Within r²SCAN, ordered Cs$_{0.5}$Rb$_{0.5}$NbO$_3$ [C2/m, #12] is found to have a heat of formation of -2.71 eV/atom. Within r²SCAN, Mn$_2$RhAu$_2$ [I4/mmm, #139] is found to have an elastic shear modulus of 48 GPa and a tensile modulus of 131 GPa. TiNi$_2$Rh [P4/mmm, #123] was studied in r²SCAN, where its elastic shear modulus equals 114 GPa and its tensile modulus equals 292 GPa. CaTaF$_7$ [Imm2, #44] was studied in HSE06, where its V/N equals 15.7 A^3/atom. TlReO4 [P-1] was studied in r²SCAN+rVV10, where its net magnetic moment μ equals 0.00 μB/atom. Rb2PtAs2 [Cmmm] was studied in PBE, where its heat of formation equals -0.42 eV/atom. LiLa(CN$_2$)$_2$ [C2/c, #15] was studied in r²SCAN, where its density equals 3.77 g/cm^3, its E$_{compound}$ − E$_{competing}$ phases equals 26 meV per atom and its E$_{coh}$ equals 5.84 eV/atom. Within r²SCAN+rVV10, Zn$_5$(ClO$_4$)(NO$_3$)$_9$ [P1, #1] is found to have an elastic shear modulus of 10 GPa and a tensile modulus of 26 GPa. Within r²SCAN+rVV10, Cs$_3$Zn$_4$Sb$_5$O$_{18}$ [C2/m, #12] is found to have a V/N of 15.5 A^3/atom. CoFeO$_2$ [Aem2, #39] was studied in r²SCAN, where its heat of formation equals -1.16 eV/atom. Within r²SCAN, Sr$_3$Mn$_2$As$_2$Te$_2$ [R-3m, #166] is found to have an E$_{compound}$ − E$_{competing}$ phases of 40 meV per atom. H2Br3 [P-1] was studied in r²SCAN+rVV10, where its theoretical E$_{gap}$ equals 2.49 eV.